r2SCAN+rVV10 gives K4H2S in I41/amd a m_n* parallel to the (001) plane of 1.4 m_e and an electron effective mass along the c axis of 8.9 m_e.
r²SCAN predicts that CeLiPO in P4/nmm has a m_n* parallel to the (001) plane of 16 m_e and an electron effective mass along the c axis of 20 m_e.
r²SCAN gives AuYO₃ in P2₁/m an electron effective mass along b of 0.93 m_e, an effective mass m_n* for electrons 17° away from the c axis of 1.0 m_e and a m_e* (17° from a*) of 2.6 m_e.
r²SCAN predicts that Pd₂NiRb₂S₄ in Fmmm has an effective mass of electrons along the crystallographic a axis of 0.55 m_e, an electron effective mass along the c axis of 1.5 m_e and an electron effective mass along b of 1.7 m_e.